Crystal & Space group & Theory & Remark & net magnetic moment μ [Bohr magnetons per atom] \\
\hline
AlLiPt2 & P21 & DFT (r2SCAN) & - & 0.00 \\
YCuAlP & P21/m & r2SCAN+rVV10 & - & 0.00 \\
F2SeZr & I-4m2 & r2SCAN+rVV10 & - & 0.00 \\
AlBBeN2O & R3m & DFT (r2SCAN) & - & 0.00 \\
CoPd5Te4 & I222 & DFT (r2SCAN) & - & 0.10 \\
FePd2 & I4/mmm & DFT (r2SCAN) & - & 1.34 \\
GeMn2Na2Te5 & Pnma & DFT (r2SCAN) & - & 0.00 \\
Fe2S2Se & Pmmn & r2SCAN+rVV10 & - & 0.00 \\
Cr6GaGe & Pm-3 & DFT (r2SCAN) & - & 0.00 \\
Ga2RuO6 & P321 & DFT (r2SCAN) & - & 0.22 \\
Al4Co8Fe3Zr & P4/mmm & DFT (r2SCAN) & - & 1.00 \\
F3InMn & Pm-3m & r2SCAN+U & - & 0.00 \\
CdN2Si & Pna21 & hybrid DFT (HSE06) & - & 0.00 \\
Cs3N2Pr & Cmcm & DFT (r2SCAN) & 4f moments left out; the magnetic order is undecided & 0.11 \\
SbAsSe4 & C2/m & r2SCAN+rVV10 & - & 0.00 \\
CrO4Pt & I41md & DFT (r2SCAN) & - & 0.33 \\
CrHfO5 & P21212 & r2SCAN+rVV10 & - & 0.00 \\
chalcopyrite As2CdSi & - & r2SCAN+rVV10 & - & 0.00 \\
As3Pd5 & Pm & r2SCAN+rVV10 & - & 0.00 \\
B3Ni2Pd16 & C2/m & DFT (r2SCAN) & the magnetic order is undecided & 0.07 \\
BMo3N5 & Cm & DFT (r2SCAN) & the magnetic order is undecided & 0.02 \\
chalcopyrite GeSb2Zn & - & HSEsol & - & 0.00 \\
Se3Y2 & Immm & r2SCAN+rVV10 & - & 0.00 \\
N4W2Zr & C2/m & r2SCAN+rVV10 & - & 0.00 \\
BaCr2S5Sn & I4/mmm & DFT (r2SCAN) & - & 0.00 \\
Al2Mg19O28V6 & R3 & r2SCAN+U & - & 0.00 \\
VCu2Bi & I4/mmm & r2SCAN+rVV10 & - & 0.00 \\
Mg3Mn2Al3 & P4/mmm & DFT (r2SCAN) & - & 0.00 \\
FeNbTe & F-43m & DFT (r2SCAN) & - & 0.25 \\
Al2Se5Sr2 & C2/c & DFT (r2SCAN) & - & 0.00 \\
CNb2S4Sr3 & C2/c & DFT (r2SCAN) & - & 0.00 \\
CoSi2Sn2 & P-3m1 & DFT (r2SCAN) & - & 0.00 \\